At the HSE06 level, a (1 0 0)-oriented tetragonal BaCuPS₄ surface [I-4] (6.8 Å film) shows an E_vac − E_VBM of 5.98 eV. At the r²SCAN level, the neutral N interstitial in rhombohedral Cu₅Ge [R32] (24-atom cell) shows a maximum atomic displacement in the host lattice of 0.264 Å. According to r²SCAN, Ag4Cu [R-3m] has an E_f of 0.07 eV atom⁻¹. At the r²SCAN level, a Mn-on-Nb substitution (12-fold site) in tetragonal Be₂Nb₃ [P4/mbm] (1 in 18) shows an energy of substitution of 0.55 eV. At the DD-r²SCANH level, a Fe-on-Sn substitution (site 2 of 4) in trigonal HfS₂Se₈Sn₄ [P3m1] (1 in 12) shows a total spin moment per cell of 2 μB and a largest atomic spin magnetic moment of 2.788 μB. According to PBEsol, a neutral Zn vacancy (site 2 of 3) in rhombohedral OZn [R3m] (24-atom cell) (remark: doubtful: the moment doesn't fit the electron count, so bands are partly filled on this k-mesh) has a total spin moment per cell of 1.635 μB and a largest atomic spin magnetic moment of 0.306 μB. At the LDA level, pinchite (Cl₂Hg₅O₄) shows a theoretical occupied-unoccupied gap of 0.120 eV. According to vdW-DF3-opt1, a (11-20)-oriented trigonal OSc₂ surface [P-3m1] (4.8 Å film) has a workfunction of 3.16 eV. According to GAM, the (010) surface of ScNbO4 [C2/c] (15.7 Å film) (remark: doubtful: the cells may differ in a second way, such as a distortion that only some of them made, so their differences needn't come from the stated change) has an E_vac − E_CBM of 3.21 eV. At the r²SCAN+SOC level, neutral Ir on the La site (4-fold site) in orthorhombic AuIrLa₃ [Cmcm] (30-atom cell) shows a DOS within ~0.4 eV of EF of 0.818 states/eV per atom. At the optB88-vdW level, orthorhombic Ge₃Pd₂SiTi₄ [Amm2] shows a DOS within ~0.4 eV of EF of 0.687 states/eV per atom. At the rMS-RPBEl level, a (1 0 0)-oriented tetragonal CdHg₄Se₂Te₃ surface [I-4m2] (9.0 Å film) shows an E_vac − E_VBM of 5.01 eV. According to vdW-DF3-opt2, the (100) surface of PbCd4Te5 [Imm2] (6.9 Å film) has an E_vac − E_VBM of 5.17 eV. At the PBEsol level, orthorhombic In₄LaPd₂Y [Amm2] shows an E_f of -0.70 eV atom⁻¹. At the HISS level, the (010) surface of InGaB2As4 [P1] (3.7 Å film) shows a theoretical lowest direct bandgap of 2.441 eV. At the r²SCAN+D3(BJ) level, a 2D sheet of rhombohedral HfS₆VZr [R3] (2 layers) shows a workfunction of 6.30 eV.